{"formula": "H2O adsorbed on the Mo(321) surface at an ethylbenzene precoverage of 1.2 nm⁻²", "case": "1.67 nm² cell, PhEt: ethylbenzene", "xc": "r2SCAN+rVV10//rev-vdW-DF2", "remark": "the same calculation in rev-vdW-DF2 missed its lab check on clean surfaces", "energy of adsorption (negative = exothermic) [eV]": -0.93}
{"formula": "HCHO adsorbed at Ir(111) with 2.5 nm⁻² of pre-adsorbed Me-amd", "case": "1.61 nm² cell, Me-amd: N,N'-dimethylacetamidinate", "xc": "RPBE//rev-vdW-DF2", "remark": "the same calculation in rev-vdW-DF2 missed its lab check on clean surfaces", "energy of adsorption (negative = exothermic) [eV]": -0.27}
{"formula": "RuCp2 adsorbed on bare Ru(10-10)", "case": "coverage 1.09 per nm², intact", "xc": "vdW-DF2", "remark": "the same calculation in r2SCAN+rVV10 missed its lab check; at best metastable, as a reacted form is lower in r2SCAN+rVV10", "adsorption energy, defined as E(adsorbate/surface) − E(surface) − E(free adsorbate) [eV]": -0.68}
{"formula": "AsH3 adsorbed on amorphous HfO2 with 6.7 F per nm²", "case": "coverage 0.84 per nm², intact", "xc": "rev-vdW-DF2//r2SCAN+rVV10", "remark": "not checked against measurements; one small patch, and a learned potential made the glass; the surface is metastable, as it has a lower form; a bond of the surface opens", "adsorption energy, defined as E(adsorbate/surface) − E(surface) − E(free adsorbate) [eV]": -0.58}
{"formula": "F-precovered Rh(111) (11.9 F per nm²) with adsorbed H2", "case": "supercell area of 1.01 nm²", "xc": "optB88-vdW//rev-vdW-DF2", "remark": "the same calculation in rev-vdW-DF2 missed its lab check on clean surfaces", "energy of adsorption (negative = exothermic) [eV]": -0.27}
{"formula": "Al(C2H5)Cl2 on Al/Ru-terminated RuAl(110)", "xc": "RPBE//rev-vdW-DF2", "remark": "the same calculation in rev-vdW-DF2 missed its lab check", "energy of adsorption (negative = exothermic) [eV]": -1.05, "energy of formation from Al(s), CH4(g), HCl(g) and H2(g) [eV]": -1.55}